BiNbTi (P4/nmm, No. 129) | r2SCAN | formation energy per atom: -0.05 eV/atom
P₂ScZr (R3̄m, No. 166) | r2SCAN | formation energy per atom: -1.63 eV/atom
Cu₅Mn₂Ni₅ (Pmc2₁, No. 26), 2/2 superlattice | PBEsol | formation energy per atom: 0.06 eV/atom
Al₃CuPtRu (Cmmm, No. 65), 2/2 superlattice | rMS-RPBEl (remark: doubtful: it includes the strain energy of another functional's geometry) | formation energy per atom: -0.72 eV/atom